the gas-phase reaction AlFCl2 → AlCl2 + F was studied in a collision-limit estimate on r²SCAN-D4//PBE0-D3(BJ) (remark: not checked against measurements), where its log10 of an upper bound on the high-pressure rate constant in s⁻¹ (200 °C) equals -51.9, its log10 of an upper bound on the high-pressure rate constant in s⁻¹ (300 °C) equals -39.9 and its log10 of an upper bound on the high-pressure rate constant in s⁻¹ (400 °C) equals -31.5.
Cr_Si in quartz (silicon dioxide) (space group #154) (total spin moment of 1 μB in the +1 charge state and 2 μB in the 0 charge state) was studied in HSE06 (remark: such values missed their lab check), where its emission width at 0 K (electron capture at charge +1) equals 0.71 eV.
Within PBEsol ΔSCF on r²SCAN+rVV10 geometries, a C atom (in C4H4; bonded to H and C, and to 3 W of the surface) of reacted thiophene (split into C4H4 (on W) and S (on W)) on bare W(110) (coverage 0.88 per nm²) (remark: its lab check passed, but had no case like this; other products may be lower) is found to have a core-level C 1s binding energy (from the Fermi level, calibrated to one measured line) of 283.93 eV.
neutral Si–Ge bond hydrolysis in SiH(OH)2–GeH3 (SiGe cluster model) in water (neat H₂O, 3 added explicit H₂O, direct route other than the lowest-lying one located, no intermediate adduct) was studied in ωB97M-V/C-PCM//B3LYP-D4 (remark: this method missed its lab check; ωB97M-V's barriers for Ge and SiGe are far above those from measured etch rates), where its Gibbs energy barrier at 25 °C (largest rise from the reactants or any minimum reached first) equals 82.6 kJ/mol.
Within HISS, an O vacancy in amorphous InGaZnO4 of low density (5.24 g/cm³) (168-atom sample no. 4, Fermi level at the conduction band minimum, against ½O2) (remark: a learned potential made the glass; not checked against measurements) is found to have a formation energy at the most stable site (charge +2) of 3.01 eV and a formation energy at the most stable site (charge 0) of 2.92 eV.
Within PBEsol + Boltzmann transport, intermetallic MgAl2 (space group #141) (remark: the same calculation in r2SCAN missed its lab check) is found to have a phonon-limited resistivity at 673 K (along a) of 13.3 μΩ cm, a phonon-limited resistivity at 673 K (along c) of 15.3 μΩ cm and a phonon-limited resistivity at 673 K (averaged over directions) of 13.9 μΩ cm.
Within r²SCAN on r²SCAN+rVV10 geometries, the reaction P=O + H2O → P(OH)-OH of one molecule with one P=O bond in BPSG (Si28B6P4O75 model, Si:B:P = 14:3:2) (average of 3 typical bonds) (remark: barely checked against measurements; the glass is a bond-switching model; probably about 0.2 eV too low, to judge by coupled cluster on molecules) is found to have a transition-state energy (relative to the free gas and the empty glass) of 1.06 eV.
Within r²SCAN + T-matrix and Boltzmann transport, B_i in zinc-blende indium(III) phosphide (q = +1, defect density 1×10²⁰ cm⁻³, without phonon-carrier scattering) (remark: this method missed its lab check on dopants that give free carriers; the defect's scattering is probably a little low) is found to have a lattice thermal conductivity at 300 K (with only the defect's force-constant change, as if it had no mass) of 19.8 W/(m K).
Y_Ge in alpha-germanium (net charge +1, off-centre Y in the optimised geometry) was studied in HSE06 (remark: from a small supercell, whose images affect the defect strongly; rough, as an atom is too loosely held to be harmonic), where its on-site force constant of Y (softest direction) equals 4.1 eV/Å², its on-site force constant of Y (intermediate direction) equals 6.3 eV/Å² and its on-site force constant of Y (stiffest direction) equals 12.9 eV/Å².
Within HSE06, F on O's site next to interstitial H in monoclinic HfO2 (space group P21/c) (in its lowest form at each charge) (remark: its two charges lie on unlike sites or axes; not checked against measurements) is found to have a transition level above the valence band top at a hydrostatic volume change of -1.5% (0/-2) of 5.585 eV, a transition level above the valence band top at a hydrostatic volume change of +1.5% (0/-2) of 5.502 eV, a transition level above the valence band top at +2% biaxial strain in the (001) plane (0/-2) of 5.388 eV, a transition level above the valence band top at -1% strain under uniaxial stress along [100] (0/-2) of 5.583 eV and a transition level above the valence band top at +1% strain under uniaxial stress along [100] (0/-2) of 5.484 eV.
wurtzite AlN with Zn on 2.08% of the cation sites and O on 2.08% of the anion sites (stress-free, one quasi-random Al47ZnN47O cell, lowest unconstrained path found for polarization reversal in 48 formula units) was studied in r²SCAN+rVV10, where its volume per cation site (at the transition state) equals 21.22 Å³, its c/a ratio (at the transition state) equals 1.621 and its calculated band gap (at the transition state) equals 4.1 eV.
Mo(HCl)(NH)Cl on β-Mo2N(001) with both Mo and N atoms in the terminating layer was studied in optB88-vdW//rev-vdW-DF2 (remark: the same calculation in rev-vdW-DF2 missed its lab check; some starts fell apart, so it may be short-lived), where its formation energy (against Mo(s), HCl(g), NH3(g) and H2(g)) equals -2.28 eV.
NdInO3 in its perovskite form (SG Pnma, relaxed to σij = 0, pseudocubic a ≤ b ≤ c, one domain, 0 K, fixed strain) was studied in LDA, where its static permittivity along a equals 23.9, its static permittivity along b equals 19.3 and its static permittivity along c equals 19.3.
*SiClF → *SiF + *Cl on NbSi2(10-12) (Si-terminated) was studied in optB88-vdW//rev-vdW-DF2 (remark: the same calculation in rev-vdW-DF2 missed its lab check), where its activation barrier from the adsorbed reactant equals 0.30 eV.
the gas-phase dissociation Htriaz⁺ (rearranged) → (CH3)2CHNHNNC(CH3)2 + H⁺ (parent molecule: 1,3-diisopropyltriazene) was studied in ωB97M-V//ωB97X-D3(BJ) (remark: not checked against measurements; the ion is at best metastable), where its dissociation energy at 0 K equals 9.29 eV.
Within r²SCAN with HSE06 band edges, C_i in alpha-calcium fluoride (remark: a lower state may be missing; the host's gap may be too narrow) is found to have a transition level above valence band (+2/+1) of 3.33 eV, a transition level below conduction band (+2/+1) of 6.11 eV, a transition level above valence band (+1/0) of 4.61 eV, a transition level below conduction band (+1/0) of 4.84 eV, a transition level above valence band (0/-1) of 6.74 eV and a transition level below conduction band (0/-1) of 2.71 eV.
Within r²SCAN+rVV10//rev-vdW-DF2, *RuH(PF3)2 → *Ru(PF3)2 + *H on RuAl(100) (Al-terminated) (remark: this method puts whole depositions too far uphill) is found to have a reaction energy (each species adsorbed separately) of 0.56 eV.
Within rev-vdW-DF2, MeCHO adsorbed on Mo(110), with half a layer of O in threefold hollows (2×1) (adsorbed without dissociation, 0.89/nm²) is found to have a shortest bond from adsorbate O to surface Mo of 2.06 Å.
InAs (F-43m) with Sn on 3.12% of the In sites (5.6×10²⁰ cm⁻³) (periodic array of neutral dopants, at the undoped r2SCAN+rVV10 lattice, no spin-orbit coupling) was studied in r2SCAN (remark: not checked against measurements), where its shift of the valence band edge on doping (aligned at the host's cores) equals -0.041 eV, its spectral weight kept by the valence band edge equals 99 %, its share of the valence band edge on Sn equals 0.5 %, its shift of the conduction band edge on doping (aligned at the host's cores) equals -0.094 eV, its spectral weight kept by the conduction band edge equals 97 % and its share of the conduction band edge on Sn equals 2.5 %.
the gas-phase dissociative electron attachment e⁻ + BH2(vinyl) → BH(vinyl) + H⁻ was studied in B2GP-PLYP-D3(BJ)//ωB97X-D3(BJ) (remark: not checked against measurements), where its thermochemical threshold energy at 0 K equals 3.86 eV.
the hydrolysis of the Si–C bond in Si(OH)3-CH2SiH3 (a cluster model of SiC or SiCO) by water in aqueous solution (1 further explicit water, in pure water, direct path with no adduct) was studied in ωB97M-V/C-PCM//B3LYP-D4 (remark: this method missed its lab check; the change with temperature is unreliable), where its log10 of the Eyring rate per bond in s⁻¹ (80 °C, in pure water) equals -17.5 and its log10 of the Eyring rate per bond in s⁻¹ (160 °C, in pure water) equals -13.2.
SiGe (F-43m) with Al on 1.56% of the Si sites (3.7×10²⁰ cm⁻³) (ordered alloy, periodic array of neutral dopants, at the undoped r2SCAN lattice, no spin-orbit coupling) was studied in LAK on r²SCAN geometries (remark: not checked against measurements), where its Fermi level below the valence band edge (undoped host with as many holes in rigid bands) equals 0.187 eV and its density of states at the Fermi level (undoped host with as many holes in rigid bands) equals 3.1e+21 per eV per cm³.
The reaction In-O + H2O → In-OH + H-O of one molecule with one In-O bond in glassy In2O3 (lowest-lying among such bonds considered) was studied in rev-vdW-DF2 on r²SCAN+rVV10 geometries (remark: the same calculation in r2SCAN+rVV10 missed its lab check on reaction energies; a learned potential made the glass; the search is unsure in glasses with a metal; the attacked bond doesn't fully break), where its reaction energy (from the free gas and the empty glass, negative if favourable) equals -0.27 eV.
Within r2SCAN, interstitial Ru in amorphous MgSiO3 (net charge 0, mean of per-cell minimum-energy sites) (remark: not checked against measurements; a learned potential made the glass; the glass settled further in some cells) is found to have a solution energy (against bulk Ru) of 4.23 eV and a solution energy (against a free Ru atom) of -2.04 eV.
An O atom (bonded to 2 In and 1 Ga at 1.81 to 2.23 Å) in a-InGaZnO (In:Ga:Zn = 3:1:2) (defect-free, melt-quenched sample 6) was studied in HSE06 on r²SCAN geometries (remark: such values missed their lab check; a learned potential made the glass), where its quadrupole coupling C_Q of ¹⁷O equals 5.44 MHz.
The etch step (*Ge)(*GeH)(*Si)Si(OH) + H2O(g) → (*Ge)(*Si)Si(OH)2 + *GeH2 (H2O breaking the Si-Ge dimer bond) on H-terminated Si0.5Ge0.5(100)-(2×1) with one H per dimer atom (reacting Si initially bonded to O (1.66 Å), Si (2.36 Å), Ge (2.40 Å) and Ge (2.46 Å), breaking the 2.46 Å bond, cell area 1.22 nm²) was studied in transition-state theory on r²SCAN+rVV10 (remark: this method missed its lab check on barriers; one random arrangement of the alloy), where its log10 of the rate of crossing the barrier in s⁻¹ (from the gas at 1 Torr, per free site, 25 °C) equals -10.0, its log10 of the rate of crossing the barrier in s⁻¹ (from the gas at 1 Torr, per free site, 250 °C) equals -4.6, its log10 of the rate of crossing the barrier in s⁻¹ (from the gas at 1 Torr, per free site, 600 °C) equals -1.6, its log10 of the rate constant of crossing the barrier in s⁻¹ (from the adsorbed state, 25 °C) equals -7.3, its log10 of the rate constant of crossing the barrier in s⁻¹ (from the adsorbed state, 250 °C) equals 1.0 and its log10 of the rate constant of crossing the barrier in s⁻¹ (from the adsorbed state, 600 °C) equals 5.5.
The etch reaction HfF4(s) + 2 Hacnac(g) → HfF2(acnac)2(g) + 2 HF(g) (acnac = 4-iminopent-2-en-2-olate) of bulk HfF4 (space group C2/c) was studied in RPBE//r²SCAN+rVV10 (remark: only r2SCAN+rVV10 has a lab check's verdict), where its overall reaction energy per atom removed equals 0.96 eV.
monoclinic (P21/c) ZrO2 with Si on 12.5% of the cation sites, with the dopants clustered on neighbouring sites (stress-free, Zr28Si4O64 cell) was studied in HSE06 (remark: not checked against measurements), where its shortest edge of the pseudocubic cell equals 5.097 Å, its middle edge of the pseudocubic cell equals 5.107 Å and its longest edge of the pseudocubic cell equals 5.369 Å.
a pair of (110)-oriented C11b WSi2 crystals joined through 7 atomic (111) planes of B1-structure TaN with N termination (stack listed bottom to top, 3:7:3 surface unit cells, maximum strain 3.4%, twist between close-packed rows of successive crystals 19° then 19°) was studied in PBEsol (remark: the same calculation in r2SCAN missed its lab check; an idealized interface; a layer is distorted or partly rebuilt; a lower structure may exist), where its work of adhesion (between the lower WSi2 and the TaN) equals 3.14 J/m² and its work of adhesion (between the TaN and the upper WSi2) equals 1.55 J/m².
AlMe3/Si(110):H with one H on every top Si atom (adsorbed without dissociation, 0.80/nm²) was studied in r²SCAN+rVV10, where its net Bader charge on the adsorbate equals 0.00 e and its vacuum level shift on adsorption equals 0.25 eV.
polar orthorhombic (Pca21) Hf0.5Zr0.5O2 with Sc on 12.5% of the cation sites and Ta on 12.5% of the cation sites (stress-free, one quasi-random Hf12Zr12Sc4Ta4O64 cell) was studied in r²SCAN+rVV10, where its mean Bader charge of Sc equals 2.13 e, its mean Bader charge of Hf equals 2.73 e, its mean Bader charge of Zr equals 2.69 e, its mean Bader charge of Ta equals 3.04 e and its mean Bader charge of O equals -1.34 e.
Within HSE06, Mn5Si3-type Zr5Si3 (space group P63/mcm) (r2SCAN structure) is found to have a ballistic conductance per area (across the (0001) plane) of 0.315 ×10¹⁵ S/m², a ballistic conductance per area (across the (10-10) plane) of 0.220 ×10¹⁵ S/m², a ballistic conductance per area (across the (11-20) plane) of 0.222 ×10¹⁵ S/m² and a ballistic conductance per area (across the (10-11) plane) of 0.298 ×10¹⁵ S/m².